Computed values

MgHf4N5 (I4/m) by PET-OMat-S (machine-learned potential) → lowest optical phonon at the zone centre (negative if imaginary) 126.7 cm⁻¹
Mg3PtAl3Ge2 (P-62m) by DFT-PBEsol → lowest optical phonon at the zone centre (negative if imaginary) 104.2 cm⁻¹
ZrNb2CrC4 (R3m) by DFT-PBEsol → lowest optical phonon at the zone centre (negative if imaginary) 132.1 cm⁻¹
Y3PdAg2 (P4/mmm) by DFT-PBEsol → lowest optical phonon at the zone centre (negative if imaginary) 59.78 cm⁻¹
MnNiF6 (R-3) by MACE-MPA-0 (machine-learned potential) → lowest optical phonon at the zone centre (negative if imaginary) 117.2 cm⁻¹
ZrPd2Al5 (I4/mmm) by MACE-MPA-0 (machine-learned potential) → lowest optical phonon at the zone centre (negative if imaginary) 114.1 cm⁻¹
Pd2Au6Al (C2/m) by DFT (r2SCAN) → lowest optical phonon at the zone centre (negative if imaginary) 19.58 cm⁻¹
Ta4W4Mo3 (C2/m) by DFT-PBEsol → lowest optical phonon at the zone centre (negative if imaginary) 59.91 cm⁻¹
Rh6NiAl5 (Cmmm) by DFT-PBEsol → lowest optical phonon at the zone centre (negative if imaginary) 109.6 cm⁻¹
YNbAsO (P4/nmm) by DFT-PBEsol → lowest optical phonon at the zone centre (negative if imaginary) 73.48 cm⁻¹
TiMn2Ga3 (Cmmm) by MACE-MPA-0 (machine-learned potential) → lowest optical phonon at the zone centre (negative if imaginary) 131.1 cm⁻¹
Ba4AuAg2 (C2/m) by PET-OMAD-S (machine-learned potential) → lowest optical phonon at the zone centre (negative if imaginary) 43.59 cm⁻¹
Au3Ag4Sn2 (C2/m) by PET-OMAD-S (machine-learned potential) → lowest optical phonon at the zone centre (negative if imaginary) 43.34 cm⁻¹
ScTi5Co6 (Immm) by PET-OMat-S (machine-learned potential) → lowest optical phonon at the zone centre (negative if imaginary) 112.4 cm⁻¹
Ta4Mo (R-3m) by EAM (force field) → lowest optical phonon at the zone centre (negative if imaginary) 112.2 cm⁻¹
In8Te2Se3S3 (Cm) by rVV10 → lowest optical phonon at the zone centre (negative if imaginary) 28.71 cm⁻¹